First-principles data

10H-SiC [#156] | r²SCANh | net magnetic moment: 0.00 μB/atom
intermetallic Ca2AuIn8 [#123] | r2SCAN | net magnetic moment: 0.00 μB/atom
potassium magnesium chloride (K6MgCl8) [#194] | r2SCAN | net magnetic moment: 0.00 μB/atom
potassium copper zinc phosphide (KCuZnP4) [#22] | HSE06 | net magnetic moment: 0.00 μB/atom
scandium aluminum oxide (ScAlO3) [#185] | r2SCAN | net magnetic moment: 0.00 μB/atom
Ti3Co2Cu2Sb4 [R3m] | r2SCAN (remark: the magnetic order is undecided) | net magnetic moment: 0.03 μB/atom
Nb7O12F9 [#148] | r2SCAN (remark: the magnetic order is undecided) | net magnetic moment: 0.07 μB/atom
sodium thallium fluoride (Na3TlF6) [#33] | r2SCAN | net magnetic moment: 0.00 μB/atom
magnesium tantalum nitride (Mg2TaN3) [#15] | HSEsol | net magnetic moment: 0.00 μB/atom
Ti5VGe12 [F222] | r2SCAN | net magnetic moment: 0.00 μB/atom
HfTaPt4 [Amm2] | r2SCAN | net magnetic moment: 0.00 μB/atom
gadolinium lutetium oxide (GdLuO3) [#5] | r2SCAN (remark: the magnetic order is undecided) | net magnetic moment: 0.00 μB/atom
cobalt scandium iodide (CoScI) [#216] | r2SCAN | net magnetic moment: 0.20 μB/atom
Li3UO3N [#12] | r2SCAN | net magnetic moment: 0.00 μB/atom
lithium sulfide (Li2S) [#194] | HSE06+D3 | net magnetic moment: 0.00 μB/atom
bismuth tungsten selenide (BiWSe2) [#187] | r²SCAN+rVV10 | net magnetic moment: 0.00 μB/atom